Calculations on Fe$_{3}$Pt$_{2}$Pd$_{5}$ (P4/mmm, no. 123) with PBEsol yield a formation enthalpy of -0.1 eV per atom.

With HSE06, we obtain for K3LuH2F4 (C2/m) a computed lowest direct band-gap energy E$_{dir}$ of 5.601 eV.

Calculations on In$_{2}$O$_{2}$Te (I4/mmm, no. 139) (on the lattice of Bi2O2Te) with SevenNet-0 (machine-learned potential) yield an elastic constant C$_{11}$ of 65.90 GPa, an elastic constant C$_{12}$ of 51.52 GPa, an elastic constant C$_{13}$ of -6.58 GPa, an elastic constant C$_{33}$ of 17.47 GPa and an elastic constant C$_{44}$ of -33.50 GPa.

With PBEsol+DMFT, we obtain for K2PdBr3Cl (Amm2) a largest screened d-shell local moment in the paramagnetic phase of 0.000 Bohr magnetons and a maximum equal-time d-shell moment of 0.803 Bohr magnetons.

Calculations on LuRu$_{2}$GaC (Cmcm, no. 63) with HSE12s yield a computed E$_{g}$ of 0.0 eV.

Calculations on HgBe4Se2Te3 (R3m) with HSE06 yield a computed lowest direct band-gap energy E$_{dir}$ of 0.983 eV.

With r2SCAN+D3(BJ), we obtain for Xe (P63/mmc) (at 4 GPa) (remark: doubtful) an electron effective mass of 0.31 m_e.

Calculations on MnRe2O8 (P-3m1) (+1.5% biaxial strain in the (0001) plane) with LDA+U (remark: not the ground state) yield a maximum site-projected spin moment of 4.560 Bohr magnetons.

With MS1, we obtain for Co3Pt2PdNi2 (Pmmm) a net magnetization of 1.1 μ_B/atom.

With r2SCANh, we obtain for MgK$_{2}$SiTeSe$_{3}$ (Cm, no. 8) (on the lattice of MgTl2SiTeSe3) a computed lowest direct band-gap energy E$_{dir}$ of 3.234 eV and a median of the optical transition energies of 6.513 eV.

Calculations on CuIrCoSn (F$\bar{4}$3m, no. 216) with PBEsol yield a N(E) within ~0.2 eV of E$_{F}$ of 0.606 states/eV per atom and an average band velocity magnitude at E$_{F}$ of 3.659 10⁵ m/s.

With HSE06, we obtain for K$_{2}$CaCl$_{4}$ (I4/mmm, no. 139) (on the lattice of K2CaBr4) a mean nearest-neighbor separation of 2.912 Å and a mean Cl-site bond distance (CN = 2) of 2.912 Å.

With HSE06, we obtain for Ag$_{2}$ZnSiSSe$_{3}$ (Cm, no. 8) (-2.4% biaxial strain in the (001) plane) a computed lowest direct band-gap energy E$_{dir}$ of 2.005 eV.

With r2SCAN, we obtain for Mg$_{3}$Pd$_{4}$Ga$_{2}$ (P$\bar{3}$m1, no. 164) (+2.4% biaxial strain in the (0001) plane) (remark: doubtful) an E$_{strain}$ of 12.23 meV atom⁻¹.

With r2SCAN, we obtain for In5AlAs2P4 (P1) (+1% biaxial strain in the (010) plane) a volume per atom of 26 Å^3/atom.

Calculations on BaSr$_{3}$O$_{3}$ (Imm2, no. 44) (+1% biaxial strain in the (001) plane) with GLLB-SC yield a computed E$_{g}$ of 1.2 eV.

With PBEsol, we obtain for BaPb$_{2}$Ag$_{3}$O$_{6}$ (C2/m, no. 12) (remark: without LO-TO splitting) a highest phonon wavenumber at q = 0 (without LO–TO splitting) of 505 1/cm.

Calculations on Cd$_{3}$Mg$_{3}$SSe$_{5}$ (P3m1, no. 156) with vdW-DF-cx yield a volume per atom of 28 Å^3/atom.

Calculations on wurtzite-stannite Cu2CdGeS4 (Pmn21) (+0.5% biaxial strain in the (010) plane) with r2SCAN yield an E$_{strain}$ of 0.334 meV atom⁻¹ and an average in-plane stress (tensile positive) of 0.640 GPa.

Calculations on WTi2Al3 (Amm2) (+2.4% uniaxial strain along [001]) with LDA yield a N(E) within ~0.2 eV of E$_{F}$ of 0.730 states/eV per atom.

Calculations on Mo$_{2}$TiSe$_{6}$ (C2/m, no. 12) with r2SCAN+rVV10 yield a mean Ti-site bond distance (CN = 6) of 2.528 Å.

With r2SCAN, we obtain for Mg2ZrTiO6 (R3) a volume per atom of 11 Å^3/atom.

With LDA, we obtain for Fe$_{3}$GaCd$_{2}$ (P4/mmm, no. 123) (remark: doubtful: it relaxed to a cell whose proportions differ from the given one's by over 8%) a N(E) within ~0.2 eV of E$_{F}$ of 0.931 states/eV per atom, a spin polarization near E$_{F}$ of -68.53 %, a G$_{VRH}$ of 58.01 GPa, a Young's modulus E in the Hill approximation of 154.7 GPa, an elastic constant C$_{11}$ of 235.2 GPa and an elastic constant C$_{12}$ of 102.6 GPa.

Calculations on Ag$_{6}$PO$_{5}$Br (F$\bar{4}$3m, no. 216) with MACE-MPA-0 (machine-learned potential) yield a min. optical phonon freq. at Γ (imag. as negative) of -61.04 1/cm.

Calculations on Fe3Cu (Cmcm) with PBEsol yield a N(E) within ~0.4 eV of E$_{F}$ of 0.964 states/eV per atom, a spin polarization near E$_{F}$ of -27.51 %, a maximum site-projected spin moment of 2.466 Bohr magnetons, an E$_{MAE}$ (easy axis > 0) of -0.007 meV atom⁻¹, a MAE per unit volume (positive for easy-axis anisotropy) of -0.104 MJ/m³ and an orbital magnetic moment of the most magnetic element of 0.046 Bohr magnetons.

Calculations on HfTiPd2Ge4 (P4mm) with mBEEF yield a N(E) within ~0.2 eV of E$_{F}$ of 0.574 states/eV per atom.

With PBEsol+DMFT, we obtain for Co$_{7}$Ru (I4/mmm, no. 139) a largest screened d-shell local moment in the paramagnetic phase of 1.307 Bohr magnetons, a maximum equal-time d-shell moment of 1.770 Bohr magnetons and a quasiparticle mass enhancement factor m*/m$_{b}$ of 3.633.

Calculations on Pb$_{3}$In$_{2}$O$_{6}$ (I4/mmm, no. 139) with TM (remark: doubtful) yield an electron effective mass of 0.47 m_e.

With r2SCAN, we obtain for Pb2CSn (Ama2) a N(E) within ~0.2 eV of E$_{F}$ of 0.296 states/eV per atom.

With r2SCAN, we obtain for W$_{2}$Co$_{3}$Ni$_{3}$ (R32, no. 155) (+0.75% biaxial strain in the (0001) plane) a volume per atom of 12 Å^3/atom.

With MN12-L, we obtain for rocksaline MgWN$_{2}$ (+1% biaxial strain in the (0001) plane) an electron effective mass of 0.46 m_e.

Calculations on LiZrNiIn (P4/nmm) with MACE-MPA-0 (machine-learned potential) yield an elastic constant C$_{44}$ of 37.87 GPa, a ν$_{H}$ of 0.286, an aggregate compressional wave velocity V$_{P}$ of 4.303 km/s, a polycrystalline transverse sound velocity of 2.355 km/s and a Debye temperature (elastic) of 303.7 K.